Calculated properties

[PBEsol] AlCu2Mo in F-43m, #216, with the lattice vectors of NiCu2Al: mean density of states in a window of roughly ±0.2 eV centred on E_F = 1.011 states/eV per atom, average v_F = 2.243 10⁵ m/s, spin polarization around the Fermi energy = 4.83 %
[PBE] SnAg2Au3 in C2/m, #12, with the lattice vectors of Au3In2Sn (remark: doubtful: it relaxed to a cell whose proportions differ from the given one's by over 8%): mean density of states in a window of roughly ±0.2 eV centred on E_F = 0.313 states/eV per atom
[PBE] Ni3Pt3Fe2 in P4mm, #99, (001) plane strained biaxially by -2%: mean density of states in a window of roughly ±0.2 eV centred on E_F = 0.827 states/eV per atom, spin polarization around the Fermi energy = -54.38 %, maximum local spin moment = 3.120 μB
[PBE] Ga4Ni3Pt in R3, #146: mean density of states in a window of roughly ±0.2 eV centred on E_F = 0.327 states/eV per atom
[optB86b-vdW] VTaSe5 in I4mm, #107, with the lattice vectors of TaNbSe5: mean density of states in a window of roughly ±0.2 eV centred on E_F = 0.606 states/eV per atom, spin polarization around the Fermi energy = 38.49 %, maximum local spin moment = 0.951 μB
[PBEsol+SOC] WSiC2 in P3m1, #156, (0001) plane strained biaxially by +2.25%: mean density of states in a window of roughly ±0.2 eV centred on E_F = 0.256 states/eV per atom, average v_F = 4.503 10⁵ m/s
[r2SCAN] TaWSTe3, two-dimensional structure: mean density of states in a window of roughly ±0.2 eV centred on E_F = 0.367 states/eV per atom
[LDA] CoMoSi in F-43m, #216: mean density of states in a window of roughly ±0.2 eV centred on E_F = 1.461 states/eV per atom, average v_F = 1.858 10⁵ m/s, maximum local spin moment = 0.000 μB